formula; space group; theory; result
Pt4Bi4O13; #216; r²SCAN; "shear modulus G 67 GPa; Young's modulus 178 GPa"
Au6Ag9KRb2 (20-21) surface; #191; r²SCAN; surface energy σ 0.69 J/m²